DD-r2SCAN gives a Li_Ga center in monoclinic Ga2O3 (lowest-energy configuration for each charge state) (remark: not checked against measurements) an acceptor level (0/1-) above Ev of 2.13 eV, a rate of change with pressure of ET − EV for the (0/-1) level of -7 meV/GPa and a d[EC − ε(0/-1)]/dP of 52 meV/GPa. G₀W₀@r2SCAN + r2SCAN relaxation energies predicts that C on Zr's site in ZrO2 in Pca21 (remark: the carriers may be the host's own; a charge may not be stable; the host's gap may be too narrow; the carriers probably lie mostly on the host's atoms; not converged with the cell's size; not checked against measurements) has a transition level (4+/3+) above Ev of 1.02 eV.